First-principles data

Task: estimate the HISS result for Si occupying one C site near the interface between (1-100)-oriented 4H-SiC and its SiO₂ overlayer (0.2 Å into the amorphous SiO2 from interface 1, at a site bonded to 1 O + 3 Si, Fermi level at the VBM of 4H-SiC, against Si and graphite) (remark: one site in one model; not checked against measurements).
Answer: formation energy (q = +1) -0.16 eV, formation energy (q = 0) 0.53 eV, formation energy (q = -1) 4.71 eV and formation energy (q = -2) 9.32 eV